InGa2As3 (space group P3m1), (11-20) surface, 4.2 Å film | DFT (PBE) | VBM depth below vacuum: 5.22 eV
Ga2O3, (100) surface slab, about 12 Å thick, with In for the outermost Ga | DFT (PBE) | VBM depth below vacuum: 6.68 eV
Pb2SeTe (110) surface (space group P4mm), 6.3 Å film | HSE06@PBE | VBM depth below vacuum: 4.70 eV
Sb4Se3Te3 (010) surface (space group C2/m), 4.1 Å film | DFT (LDA) | VBM depth below vacuum: 4.98 eV